crystal; symmetry; theory; shear modulus [GPa]; E [GPa]
Rb6Mn7F20; C2/m; r2SCAN+U; 28; 74